Compound  Symmetry  Case  measured  Method  Result
Al₂ScInO₆  P2₁/c  -  -  GGA-PBEsol  lowest optical phonon frequency at Γ (imaginary shown as negative) -92.09 cm-1
orthorhombic MgSiN₂  Pna2₁  -1.2% uniaxial strain along [010]  -  GGA-PBEsol  lowest optical phonon frequency at Γ (imaginary shown as negative) 208.3 cm-1
A-type Y₂O₃  P3̄m1  at 2.5 GPa  Y2O3 (Ia-3) at ambient pressure: electronic permittivity = 3.64  GGA-PBE  lowest optical phonon frequency at Γ (imaginary shown as negative) 137.0 cm-1; orientationally averaged electronic relative permittivity εr,∞ 4.435
fluorite-type CoSi₂  -  -  -  PET-OMAD-S (machine-learned potential)  lowest optical phonon frequency at Γ (imaginary shown as negative) 330.8 cm-1
ReO3-type WO₃  -  -  -  rSCAN  lowest optical phonon frequency at Γ (imaginary shown as negative) -270.3 cm-1
InScSe3  P63/mmc  -  -  MACE-MPA-0 (machine-learned potential)  lowest optical phonon frequency at Γ (imaginary shown as negative) 31.50 cm-1
Si3Ge5  P-43m  -  -  GGA-PBE  lowest optical phonon frequency at Γ (imaginary shown as negative) 87.02 cm-1
YLuO₃  P3m1  -  -  GGA-PBEsol  lowest optical phonon frequency at Γ (imaginary shown as negative) 122.8 cm-1; orientationally averaged electronic relative permittivity εr,∞ 4.440; n∞ (orientational average) 2.107; ne − no -0.036
fluorite TiO₂  Fm3̄m  -  -  GGA-PBE  lowest optical phonon frequency at Γ (imaginary shown as negative) -62.80 cm-1
PdFeMg  Imma  -  -  PET-OMat-S (machine-learned potential)  lowest optical phonon frequency at Γ (imaginary shown as negative) 83.46 cm-1
ordered Nb₀.₅Ta₀.₅Ge  P4/mmm  -  -  LDA  lowest optical phonon frequency at Γ (imaginary shown as negative) -44.45 cm-1
CoMnTa₆C₈  C2/m  -  -  MACE-MPA-0 (machine-learned potential)  lowest optical phonon frequency at Γ (imaginary shown as negative) 78.90 cm-1
LiAgH2  Pmn21  -  -  LDA  lowest optical phonon frequency at Γ (imaginary shown as negative) 67.50 cm-1
ordered In₀.₅Ga₀.₅P  Pmn2₁  -2.25% biaxial strain in the (001) plane, other dimensions held  -  GGA-PBE  lowest optical phonon frequency at Γ (imaginary shown as negative) 58.24 cm-1
β1-Ni₃Si  -  -  -  CHGNet 0.3.0 (machine-learned potential)  lowest optical phonon frequency at Γ (imaginary shown as negative) 111.7 cm-1
MoZrTiSi₆  P2  -  -  PET-MAD-S 1.6 (machine-learned potential)  lowest optical phonon frequency at Γ (imaginary shown as negative) 154.8 cm-1
NbLi₃S₄  P4̄3m  -  -  GGA-PBE  lowest optical phonon frequency at Γ (imaginary shown as negative) 104.2 cm-1
HfSeTe  -  freestanding sheet  -  GGA-PBEsol  lowest optical phonon frequency at Γ (imaginary shown as negative) 90.25 cm-1
In₃P₂Sb  P3m1  -  -  LDA  lowest optical phonon frequency at Γ (imaginary shown as negative) 32.57 cm-1
ordered GaP₀.₂As₀.₆Sb₀.₂  R3m  -  -  r²SCAN  lowest optical phonon frequency at Γ (imaginary shown as negative) 40.99 cm-1
B11 AgTi  P4/nmm  -  -  PET-OMAD-S (machine-learned potential)  lowest optical phonon frequency at Γ (imaginary shown as negative) 141.6 cm-1
TiZrVN₃  P3m1  -  -  PET-OMat-S (machine-learned potential)  lowest optical phonon frequency at Γ (imaginary shown as negative) 139.0 cm-1
BiSbSe3  R3m  +1% biaxial strain in the (0001) plane  -  PBE+D3(BJ)  lowest optical phonon frequency at Γ (imaginary shown as negative) 48.05 cm-1
ordered In₀.₇₅Ga₀.₂₅Te  Cmmm  -  -  GGA-PBEsol  lowest optical phonon frequency at Γ (imaginary shown as negative) 33.23 cm-1
wurtzite InN  -  -  -  PBE+D3(BJ)  lowest optical phonon frequency at Γ (imaginary shown as negative) 82.29 cm-1
FeB2  Pnma  +2% biaxial strain in the (010) plane  -  PET-OMat-S+D3(BJ) (machine-learned potential)  lowest optical phonon frequency at Γ (imaginary shown as negative) 217.8 cm-1
Al3As2Sb  I-4m2  -2% biaxial strain in the (001) plane  -  GGA-PBE  lowest optical phonon frequency at Γ (imaginary shown as negative) 68.71 cm-1
AlBiPAs  P3m1  -  -  MACE-MPA-0 (machine-learned potential)  lowest optical phonon frequency at Γ (imaginary shown as negative) 18.28 cm-1
PbGe₉  Imm2  -  -  PET-OMat-S (machine-learned potential)  lowest optical phonon frequency at Γ (imaginary shown as negative) 36.32 cm-1
ordered Rh₃Ge₀.₅Si₀.₅  P4/mmm  -  -  PET-OMat-S (machine-learned potential)  lowest optical phonon frequency at Γ (imaginary shown as negative) 82.83 cm-1
NbScAs₂  P6̄m2  -  -  SevenNet-0+D3(BJ) (machine-learned potential)  lowest optical phonon frequency at Γ (imaginary shown as negative) 76.12 cm-1
WC-type MoN  P6̄m2  -  -  r²SCAN  lowest optical phonon frequency at Γ (imaginary shown as negative) 497.7 cm-1